Computed values

The (110) surface of In2GeS (I-42d) (8.5 Å film) was studied in DFT (PBEsol), where its calculated band gap equals 0.8 eV.

The point defect V_Ga⁰ (site 2 of 5) in Ga₈AsSb₇ (Amm2) (32-atom supercell, referenced to the pure elements) was studied in r2SCAN-L (remark: doubtful: it includes the strain energy of another functional's geometry), where its formation energy equals 2.1 eV.

The point defect V_Te⁰ in NaAu₃HfTe₄ (P4̄3m) (supercell of 36 atoms) was studied in DFT (r2SCAN), where its mean outward shift of the defect site's first shell of neighbours equals -0.776 Å and its largest shift of a host atom equals 1.038 Å.

Within DFT (PBEsol), the point defect Sn_Ta (11-fold site) in tetragonal Ta₅Si₃ (5% Sn substitution) is found to have a density of states within about 0.4 eV of the Fermi level of 0.388 states/eV per atom.

Sr substituting for La in Mg2LaAg (F-43m) (1 in 8) was studied in SOGGA, where its density of states within about 0.4 eV of the Fermi level equals 0.606 states/eV per atom.

a (001)-oriented CoAl₁₂ surface (Im3̄) (7.4 Å thin film) was studied in DFT (r2SCAN), where its work function equals 4.1 eV.

Within WC, FeCo₅Ni₂ (I4/mmm) (remark: doubtful: it includes the strain energy of another functional's geometry) is found to have a formation energy of 0.0 eV/atom.

Within hybrid DFT (HSE06), a (100)-oriented Sr₆InAl surface (I4/mmm) (8.6 Å thin film) (remark: doubtful: it includes the strain energy of another functional's geometry) is found to have a surface energy of 0.4 J/m2.

Within hybrid DFT (HSE06), a (001)-oriented Ta₃Al surface (Cmcm) (7.0 Å thin film) (remark: doubtful: it includes the strain energy of another functional's geometry) is found to have a surface energy of 2.6 J/m2.

The point defect Si_Sn (next to 3 Ge and 1 Sn) in Sn₂Ge₃ (Cm) (1/12 substitution) was studied in hybrid DFT (HSE06), where its density of states within about 0.4 eV of the Fermi level equals 0.029 states/eV per atom.

ZrVNb₆ (Amm2) was studied in hybrid DFT (HSE06), where its density of states within about 0.4 eV of the Fermi level equals 1.217 states/eV per atom.

Within hybrid DFT (HSE06), a film, in (100) orientation, of KCuO₂ (thickness of about 9 Å, with substitution of the outermost K by Na) is found to have a calculated smallest direct gap of 2.754 eV.

Within DFT (r2SCAN), the point defect Al_Rh⁰ (site 1 of 3) in La₂Rh₄Ga₃Al (P4̄m2) (supercell of 30 atoms) is found to have a mean outward shift of the defect site's first shell of neighbours of 0.066 Å and a largest shift of a host atom of 0.163 Å.

Mg2Cd3S4Te (I-4m2) was studied in DD-r2SCANH, where its calculated widest gap near the Fermi level equals 2.416 eV and its calculated gap between filled and empty levels equals 2.416 eV.

The point defect V_Al⁰ (site 7 of 7) in InAl₇P₂As₆ (R3m) (48-atom supercell, referenced to the pure elements) was studied in mBEEF (remark: doubtful: it includes the strain energy of another functional's geometry), where its formation energy equals 5.0 eV.

Within r2SCAN+rVV10, a (110)-oriented WCr₈ surface (I4/mmm) (12.1 Å thin film) is found to have a density of states within about 0.2 eV of the Fermi level of 0.834 states/eV per atom.

Within DFT (r2SCAN), La₈As₃Se₅ (R3̄m) is found to have a lattice constant a of 8.685 Å and a lattice constant c of 21.30 Å.

Nb₃Rh (Fm3̄m) was studied in hybrid DFT (HSE06), where its density of states within about 0.2 eV of the Fermi level equals 0.484 states/eV per atom and its mean Fermi velocity equals 4.166 10⁵ m/s.

h-WO₃ (P6/mmm) was studied in N12, where its calculated widest gap near the Fermi level equals 0.712 eV and its calculated gap between filled and empty levels equals 0.712 eV. In the lab, WO3 (hexagonal, P6/mmm) shows an optical gap of 3.17 eV (nanostructure, hydrothermal nanosheet film grown with 20% ethanol, UV-Vis Tauc plot).

The point defect Cᵢ⁰ in MoRh₇ (Fm3̄m) (Rh-rich case, periodic cell with 32 atoms) was studied in N12 (remark: doubtful: it includes the strain energy of another functional's geometry), where its formation energy equals 0.7 eV.

Within DFT (PBEsol), a (100)-oriented LaAgO surface (P4/nmm) (6.0 Å thin film) is found to have an electron affinity of 2.3 eV.

a (110)-oriented Hf₄ZrRh surface (P4/mmm) (6.8 Å thin film) was studied in DFT (r2SCAN), where its surface energy equals 1.8 J/m2.

The point defect V_Al⁰ (site 1 of 2) in Al₂TaNbO₈ (Cm) (supercell of 36 atoms) was studied in DD-RSH-CAM, where its calculated gap between filled and empty levels equals 4.371 eV, its net spin moment of the cell equals 3 μB and its largest spin moment on one atom equals 0.819 μB.

The point defect Bᵢ⁰ in Hf₂CrN₃ (Immm) (30-atom supercell, referenced to the pure elements) was studied in hybrid DFT (HSE06) (remark: doubtful: it includes the strain energy of another functional's geometry), where its formation energy equals 5.1 eV.